Calculated properties

LDA gives BaAgBr<sub>6</sub> (R-3m, rhombohedral) (remark: doubtful: it includes the strain energy of another functional's geometry) a formation energy of -1.18 eV/atom.
N12-SX gives CaAu<sub>3</sub>SnGe (P-6m2, hexagonal) a DOS within ~0.2 eV of E<sub>F</sub> of 0.354 states/eV per atom.
PBEsol predicts that CsAgSe (P4/nmm, tetragonal) has a bulk modulus K of 22 GPa.
PBEsol predicts that In<sub>3</sub>PAsSb (P3m1, trigonal) (remark: without LO-TO splitting) has a highest optical phonon frequency at Γ of 299 cm⁻¹.
PBEsol predicts that Li<sub>2</sub>BiSbSe<sub>4</sub> (P2/m, monoclinic) (constrained to the Li<sub>2</sub>BiSbS<sub>4</sub> lattice) has a computed E<sub>g</sub>^dir of 0.481 eV.
LDA predicts that CdZnSSe (P3m1, trigonal) has a mean atomic volume of 23.1 Å^3/atom.
PBEsol on HSE06 bands + spin-orbit coupling gives NaIrTe2 (R3m) a spherically averaged electron mobility μ<sub>n</sub> (300 K) of 375.0 cm²/(V s), a mobility of electrons within the basal plane at T = 300 K of 425.1 cm²/(V s) and a c-axis electron mobility at 300 K of 274.8 cm²/(V s).
HSE03 predicts that RhPdNi2Ge2 (P4mm) has a computed band-gap energy of 0.00 eV.
HSE06 gives RbTlCuAuI4 (C2) (+0.5% uniaxial strain along [100]) a computed band-gap energy of 3.71 eV.
PBEsol gives IrAlO<sub>4</sub> (Cmmm, orthorhombic) (remark: without LO-TO splitting) a highest optical phonon frequency at Γ of 818 cm⁻¹.
HSE06 predicts that Ti<sub>5</sub>W<sub>4</sub> (P-3m1, trigonal) has a mean atomic volume of 16.2 Å^3/atom.
PET-OMat-S (machine-learned potential) predicts that SrCaPt<sub>2</sub>Zn (Imm2, orthorhombic) (remark: without LO-TO splitting) has a highest optical phonon frequency at Γ of 190 cm⁻¹.